Computed values

With r2SCAN, we obtain for a Ga atom (bonded to 5 O; to 6 O without the defect; 2.54 Å from the defect) at an O vacancy (charge +2; the missing O was bonded to 1 In, 2 Ga and 1 Zn; nearest metals Ga at 2.3 Å, In at 2.4 Å, Ga at 2.5 Å, Ga at 2.8 Å and Zn at 2.9 Å) in amorphous InGaZnO4 (remark: such values missed their lab check; a learned potential made the glass) a quadrupole interaction constant C_Q of the ⁷¹Ga nucleus of 13.0 MHz and an asymmetry parameter η of the electric field gradient tensor of 0.84.